Simulation summary

Task: estimate the r2SCAN result for TiFeCoGe (F-43m).
Answer: shear modulus 108 GPa and Young's modulus 271 GPa